DFT results

According to r²SCAN, Co₃Si (space group P6₃/mmc, No. 194) has a V/N of 10.6 Å³ per atom.

According to r²SCAN, OsScBiKO₆(112̄3) (space group R3, No. 146) (remark: may be polar) has a surface energy σ of 1.03 J/m2.

According to r²SCAN, Rb₂CsAs (space group Fm3̄m, No. 225) has a V/N of 39.1 Å³ per atom.

At the HSE06+D3 level, arsenic(III) oxide (space group P2₁, No. 4) shows an E_f of -1.19 eV per atom. Measurements on As2O3 (phase not stated) find a formation enthalpy of -157 kcal/mol, or -1.362 eV/atom (298 K).

At the r²SCAN+U level, NiCu₃O₄ (space group P1̄, No. 2) shows a mass per unit volume of 6.63 g/cm3 and a signed distance to the hull of all other phases (positive above) of 47 meV per atom.

According to r²SCAN+rVV10, TiCaSrO₄ (space group P4/nmm, No. 129) has a bulk elastic modulus of 151 GPa.

According to r²SCAN, Sn₆Ag₃As (space group Pmc2₁, No. 26) has an E_f of 0.08 eV per atom.

At the r²SCAN level, V₁₁MnN₆H₂ (space group Pm, No. 6) shows a modulus of rigidity of 152 GPa and a Young's modulus E of 381 GPa.

According to r²SCAN, Fe₄W (space group Fmmm, No. 69) has an E_f of 0.10 eV per atom.

At the r²SCAN level, Nb4BeSi (space group P4/mcc) shows a bulk elastic modulus of 188 GPa.

At the HSE06 level, Cd₁₂Na₂S₁₅ (space group P1, No. 1) shows a calculated band gap Eg of 1.45 eV.

At the r²SCAN level, CuNiV₂ (space group P2/m, No. 10) shows a highest magnetic moment on any atom of 1.24 Bohr magnetons, a saturation magnetic polarisation Js of 0.01 T and an abs((N_↑ − N_↓)/(N_↑ + N_↓)) at EF of 1 %.